Calculated properties

GGA-PBEsol gives Ti3Al4 in C2/m an average first-shell bond length around the Ti site of 2.808 angstrom.
GGA-PBEsol gives Ti6CP5 in P2/m an average first-shell bond length around the Ti site of 2.372 angstrom.
GGA-PBE predicts that Ti4HCl in P2/m has an average first-shell bond length around the Ti site of 2.684 angstrom.